Calculated properties

Formula, Functional, Remark, Work of separation W_sep [J/m^2]
P6₃/mmc AlTi₄N₃ (0001)/P3̄1m PbSb₂O₆ (112̄0), r2SCAN+rVV10, this method failed a lab check: work of separation, 4.79